According to r²SCAN, CuGeNO (Pmmn) (remark: without LO-TO splitting) has a highest zone-center phonon frequency of 927 cm⁻¹.
According to r²SCAN, Rb$_{5}$AuO$_{2}$Te (P4/mmm) (remark: without LO-TO splitting) has a highest zone-center phonon frequency of 585 cm⁻¹.
At the PBEsol level, LaLuY$_{2}$O$_{6}$ (Pm) (+0.5% axial strain in the [100] direction) (remark: without LO-TO splitting) shows a highest zone-center phonon frequency of 576 cm⁻¹.
At the PBEsol level, ScAg$_{3}$As$_{2}$O$_{8}$ (C2/m) (+2% axial strain in the [010] direction) (remark: without LO-TO splitting) shows a highest zone-center phonon frequency of 814 cm⁻¹.
According to PET-OMAD-S+D3(BJ) (machine-learned potential), As4S3O (P1) (+1.5% biaxial strain in the (001) plane) (remark: without LO-TO splitting) has a highest zone-center phonon frequency of 500 cm⁻¹.
According to PBEsol, AuAgCl6 (P312) (remark: without LO-TO splitting) has a highest zone-center phonon frequency of 301 cm⁻¹.
According to PET-OMat-S (machine-learned potential), Nb$_{3}$VC$_{2}$N$_{2}$ (Pmm2) (remark: without LO-TO splitting) has a highest zone-center phonon frequency of 704 cm⁻¹.
At the MACE-MPA-0 (machine-learned potential) level, BaPdZn$_{2}$ (R$\bar{3}$m) (remark: without LO-TO splitting) shows a highest zone-center phonon frequency of 162 cm⁻¹.
According to N12, half-Heusler ZrRuTe (+0.8% axial strain in the [111] direction) (remark: without LO-TO splitting) has a highest zone-center phonon frequency of 224 cm⁻¹.
According to PBEsol, AgHg$_{2}$GaSe$_{2}$S$_{2}$ (Cm) (remark: without LO-TO splitting) has a highest zone-center phonon frequency of 325 cm⁻¹.
According to r²SCAN, D022 TaNi$_{3}$ ((001) biaxial strain, ε = -2.4%) (remark: without LO-TO splitting) has a highest zone-center phonon frequency of 277 cm⁻¹.
According to r²SCAN+rVV10, MoZr$_{3}$STe$_{7}$ (P3m1) (remark: without LO-TO splitting) has a highest zone-center phonon frequency of 290 cm⁻¹.
At the r²SCAN level, Tl$_{3}$VO$_{4}$ (Imm2) (+0.75% axial strain in the [100] direction) (remark: without LO-TO splitting) shows a highest zone-center phonon frequency of 832 cm⁻¹.
According to PET-OMAD-S (machine-learned potential), Ge$_{5}$Si$_{7}$ (P3m1) (remark: without LO-TO splitting) has a highest zone-center phonon frequency of 479 cm⁻¹.
According to PBEsol, La2Tl2SSe3 (P3m1) (remark: without LO-TO splitting) has a highest zone-center phonon frequency of 226 cm⁻¹.
At the PET-OMAD-S (machine-learned potential) level, Hf$_{2}$RhCu (P4/mmm) (remark: without LO-TO splitting) shows a highest zone-center phonon frequency of 152 cm⁻¹.